Calculations on the reaction O-H* + Si2Cl6 → O-SiCl3* + SiHCl3 (first ligand exchange; SiCl3 = trichlorosilyl) on α-cristobalite SiO2(101) with 4.9 single silanols per nm² (1.63 nm² cell) with r2SCAN+rVV10 (remark: charges from the smooth valence density) yield a net Bader charge of the reacting O at the TS of -1.57 e and a net Bader charge of the reacting H at the TS of 0.62 e. With r2SCAN+rVV10, we obtain for the reaction O-H* + HfCpCl3 → O-HfCl3* + CpH (HfCpCl3 = trichloro(cyclopentadienyl)hafnium) at a full inhibitor layer of (dimethylamino)trimethylsilane (bound by SiMe3(NMe2) + H* → SiC3H9* + C2H7N; 2.5 per nm²) on OH-terminated amorphous HfO2 (6.7 OH nm⁻²) (A = 1.19 nm² per cell) (remark: one patch of a glass that a learned potential made) a Bader charge on the reacting O atom in the transition state of -1.32 e, a Bader charge on the reacting H atom in the transition state of 0.37 e, a Bader charge on the reacting Hf atom in the transition state of 2.50 e and a Bader charge on the reacting C atom in the transition state of -0.29 e. Calculations on the reaction O-H* + MoO2Cl2 → O-MoO2Cl* + HCl at a full inhibitor layer of aniline (bound by aniline + OH* → C6H6N* + H2O; 4.5 per nm²) on OH-terminated amorphous Al2O3 (7.2 OH nm⁻²) (A = 1.11 nm² per cell) with r2SCAN+rVV10 (remark: an unconfirmed saddle; one patch of a glass that a learned potential made; the slab has a lower form) yield a Bader charge on the reacting O atom in the transition state of -1.59 e, a Bader charge on the reacting H atom in the transition state of 0.40 e, a Bader charge on the reacting Mo atom in the transition state of 2.47 e and a Bader charge on the reacting Cl atom in the transition state of -0.37 e.